First-principles data

scalar-relativistic MP2 predicts that an isolated pair of neutral Ar and Ga atoms (lowest electronic state found, spin-unrestricted) (remark: unlike r2SCAN's) has a number of spin-up minus spin-down electrons with the atoms 0.2 Å apart of 5.
scalar-relativistic MP2 gives a neutral Na atom interacting with a neutral Nb atom in vacuum (lowest-lying state found, unrestricted orbitals) (remark: less sure, as one determinant describes the pair poorly; unlike r2SCAN's) a number of spin-up minus spin-down electrons with the atoms 2.2 Å apart of 4 and a number of spin-up minus spin-down electrons with the atoms 2.4 Å apart of 4.
scalar-relativistic PBE0 predicts that a neutral F atom interacting with a neutral Mn atom in vacuum (lowest-lying state found, unrestricted orbitals) (remark: unlike r2SCAN's) has a number of spin-up minus spin-down electrons with the atoms 0.4 Å apart of 2, a number of spin-up minus spin-down electrons with the atoms 0.7 Å apart of 0.00 and a number of spin-up minus spin-down electrons with the atoms 1 Å apart of 0.00.
scalar-relativistic MP2 predicts that a neutral Tc atom interacting with a neutral Ag atom in vacuum (lowest-lying state found, unrestricted orbitals) (remark: unlike r2SCAN's) has a number of spin-up minus spin-down electrons with the atoms 1.5 Å apart of 2, a number of spin-up minus spin-down electrons with the atoms 2 Å apart of 6 and a number of spin-up minus spin-down electrons with the atoms 2.2 Å apart of 6.
scalar-relativistic Hartree-Fock predicts that a neutral As atom interacting with a neutral Sn atom in vacuum (lowest-lying state found, unrestricted orbitals) (remark: unlike r2SCAN's) has a number of spin-up minus spin-down electrons with the atoms 0.4 Å apart of 3.
scalar-relativistic Hartree-Fock predicts that an isolated pair of neutral Ar and Kr atoms (lowest electronic state found, spin-unrestricted) (remark: unlike r2SCAN's) has a number of spin-up minus spin-down electrons with the atoms 1.4 Å apart of 0.00 and a number of spin-up minus spin-down electrons with the atoms 1.5 Å apart of 2.
scalar-relativistic r2SCAN gives a neutral S atom interacting with a neutral Tl atom in vacuum (lowest-lying state found, unrestricted orbitals) a number of spin-up minus spin-down electrons with the atoms 0.7 Å apart of 1, a number of spin-up minus spin-down electrons with the atoms 0.8 Å apart of 1, a number of spin-up minus spin-down electrons with the atoms 0.9 Å apart of 1, a number of spin-up minus spin-down electrons with the atoms 1 Å apart of 1, a number of spin-up minus spin-down electrons with the atoms 1.1 Å apart of 1 and a number of spin-up minus spin-down electrons with the atoms 1.2 Å apart of 1.
scalar-relativistic PBE0 predicts that an isolated pair of neutral Fe and Bi atoms (lowest electronic state found, spin-unrestricted) (remark: unlike r2SCAN's) has a number of spin-up minus spin-down electrons with the atoms 0.4 Å apart of 1, a number of spin-up minus spin-down electrons with the atoms 0.9 Å apart of 1, a number of spin-up minus spin-down electrons with the atoms 1.3 Å apart of 3, a number of spin-up minus spin-down electrons with the atoms 1.4 Å apart of 5, a number of spin-up minus spin-down electrons with the atoms 1.5 Å apart of 5 and a number of spin-up minus spin-down electrons with the atoms 1.8 Å apart of 3.
scalar-relativistic MP2 gives a neutral Ca atom interacting with a neutral Sc atom in vacuum (lowest-lying state found, unrestricted orbitals) (remark: unlike r2SCAN's) a number of spin-up minus spin-down electrons with the atoms 1.8 Å apart of 1, a number of spin-up minus spin-down electrons with the atoms 2.4 Å apart of 1 and a number of spin-up minus spin-down electrons with the atoms 2.6 Å apart of 3.
scalar-relativistic r2SCAN predicts that an isolated pair of neutral Cl and Nb atoms (lowest electronic state found, spin-unrestricted) has a number of spin-up minus spin-down electrons with the atoms 0.25 Å apart of 2, a number of spin-up minus spin-down electrons with the atoms 0.3 Å apart of 2, a number of spin-up minus spin-down electrons with the atoms 0.35 Å apart of 4, a number of spin-up minus spin-down electrons with the atoms 0.4 Å apart of 0.00, a number of spin-up minus spin-down electrons with the atoms 0.45 Å apart of 0.00 and a number of spin-up minus spin-down electrons with the atoms 0.5 Å apart of 0.00.
scalar-relativistic r2SCAN gives an isolated pair of neutral S and Pb atoms (lowest electronic state found, spin-unrestricted) a number of spin-up minus spin-down electrons with the atoms 0.3 Å apart of 2, a number of spin-up minus spin-down electrons with the atoms 0.35 Å apart of 2, a number of spin-up minus spin-down electrons with the atoms 0.4 Å apart of 2, a number of spin-up minus spin-down electrons with the atoms 0.45 Å apart of 4, a number of spin-up minus spin-down electrons with the atoms 0.5 Å apart of 2 and a number of spin-up minus spin-down electrons with the atoms 0.6 Å apart of 2.
scalar-relativistic r2SCAN gives a neutral N atom interacting with a neutral Sb atom in vacuum (lowest-lying state found, unrestricted orbitals) a number of spin-up minus spin-down electrons with the atoms 1.6 Å apart of 0.00 and a number of spin-up minus spin-down electrons with the atoms 1.8 Å apart of 0.00.
scalar-relativistic MP2 gives a neutral F atom interacting with a neutral Ga atom in vacuum (lowest-lying state found, unrestricted orbitals) (remark: unlike r2SCAN's) a number of spin-up minus spin-down electrons with the atoms 0.8 Å apart of 0.00.
scalar-relativistic r2SCAN gives a neutral Ar atom interacting with a neutral Sn atom in vacuum (lowest-lying state found, unrestricted orbitals) a number of spin-up minus spin-down electrons with the atoms 1.2 Å apart of 2, a number of spin-up minus spin-down electrons with the atoms 1.3 Å apart of 2, a number of spin-up minus spin-down electrons with the atoms 1.4 Å apart of 2, a number of spin-up minus spin-down electrons with the atoms 1.5 Å apart of 2, a number of spin-up minus spin-down electrons with the atoms 1.6 Å apart of 2 and a number of spin-up minus spin-down electrons with the atoms 1.8 Å apart of 2.
scalar-relativistic CCSD(T) predicts that a neutral K atom interacting with a neutral Nb atom in vacuum (lowest-lying state found, unrestricted orbitals) (remark: less sure, as one determinant describes the pair poorly; unlike r2SCAN's) has a number of spin-up minus spin-down electrons with the atoms 2 Å apart of 4, a number of spin-up minus spin-down electrons with the atoms 2.2 Å apart of 4, a number of spin-up minus spin-down electrons with the atoms 2.4 Å apart of 4 and a number of spin-up minus spin-down electrons with the atoms 2.6 Å apart of 4.
scalar-relativistic r2SCAN predicts that a neutral Cl atom interacting with a neutral Cd atom in vacuum (lowest-lying state found, unrestricted orbitals) has a number of spin-up minus spin-down electrons with the atoms 0.7 Å apart of 1, a number of spin-up minus spin-down electrons with the atoms 0.8 Å apart of 1, a number of spin-up minus spin-down electrons with the atoms 0.9 Å apart of 1, a number of spin-up minus spin-down electrons with the atoms 1 Å apart of 1, a number of spin-up minus spin-down electrons with the atoms 1.1 Å apart of 1 and a number of spin-up minus spin-down electrons with the atoms 1.2 Å apart of 1.
scalar-relativistic Hartree-Fock gives a neutral Fe atom interacting with a neutral Ni atom in vacuum (lowest-lying state found, unrestricted orbitals) (remark: unlike r2SCAN's) a number of spin-up minus spin-down electrons with the atoms 0.35 Å apart of 4, a number of spin-up minus spin-down electrons with the atoms 0.5 Å apart of 4, a number of spin-up minus spin-down electrons with the atoms 1.2 Å apart of 4, a number of spin-up minus spin-down electrons with the atoms 1.4 Å apart of 6, a number of spin-up minus spin-down electrons with the atoms 1.5 Å apart of 6 and a number of spin-up minus spin-down electrons with the atoms 1.6 Å apart of 6.
scalar-relativistic r2SCAN predicts that a neutral Mg atom interacting with a neutral Pb atom in vacuum (lowest-lying state found, unrestricted orbitals) (remark: spin-contaminated, so the true ground state's may differ) has a number of spin-up minus spin-down electrons with the atoms 0.8 Å apart of 0.00 and a number of spin-up minus spin-down electrons with the atoms 0.9 Å apart of 0.00.
scalar-relativistic r2SCAN predicts that a neutral Sc atom interacting with a neutral Rb atom in vacuum (lowest-lying state found, unrestricted orbitals) has a number of spin-up minus spin-down electrons with the atoms 2.2 Å apart of 2, a number of spin-up minus spin-down electrons with the atoms 2.4 Å apart of 2, a number of spin-up minus spin-down electrons with the atoms 2.6 Å apart of 2, a number of spin-up minus spin-down electrons with the atoms 2.8 Å apart of 2 and a number of spin-up minus spin-down electrons with the atoms 3 Å apart of 2.
scalar-relativistic CCSD(T) predicts that a neutral Kr atom interacting with a neutral Ta atom in vacuum (lowest-lying state found, unrestricted orbitals) (remark: unlike r2SCAN's) has a number of spin-up minus spin-down electrons with the atoms 2.2 Å apart of 3 and a number of spin-up minus spin-down electrons with the atoms 2.4 Å apart of 3.
scalar-relativistic Hartree-Fock predicts that an isolated pair of neutral S and Zr atoms (lowest electronic state found, spin-unrestricted) (remark: unlike r2SCAN's) has a number of spin-up minus spin-down electrons with the atoms 0.2 Å apart of 2, a number of spin-up minus spin-down electrons with the atoms 0.25 Å apart of 2, a number of spin-up minus spin-down electrons with the atoms 0.3 Å apart of 2, a number of spin-up minus spin-down electrons with the atoms 0.35 Å apart of 2, a number of spin-up minus spin-down electrons with the atoms 1 Å apart of 4 and a number of spin-up minus spin-down electrons with the atoms 1.1 Å apart of 4.
scalar-relativistic r2SCAN gives a neutral Zr atom interacting with a neutral Nb atom in vacuum (lowest-lying state found, unrestricted orbitals) a number of spin-up minus spin-down electrons with the atoms 1.4 Å apart of 1, a number of spin-up minus spin-down electrons with the atoms 1.5 Å apart of 1, a number of spin-up minus spin-down electrons with the atoms 1.6 Å apart of 1 and a number of spin-up minus spin-down electrons with the atoms 2 Å apart of 3.
scalar-relativistic MP2 predicts that an isolated pair of neutral Ag and Re atoms (lowest electronic state found, spin-unrestricted) (remark: unlike r2SCAN's) has a number of spin-up minus spin-down electrons with the atoms 1.4 Å apart of 2.
scalar-relativistic r2SCAN gives a neutral Co atom interacting with a neutral Bi atom in vacuum (lowest-lying state found, unrestricted orbitals) a number of spin-up minus spin-down electrons with the atoms 0.35 Å apart of 4, a number of spin-up minus spin-down electrons with the atoms 0.4 Å apart of 2, a number of spin-up minus spin-down electrons with the atoms 0.45 Å apart of 2, a number of spin-up minus spin-down electrons with the atoms 0.5 Å apart of 2, a number of spin-up minus spin-down electrons with the atoms 0.6 Å apart of 2 and a number of spin-up minus spin-down electrons with the atoms 0.7 Å apart of 2.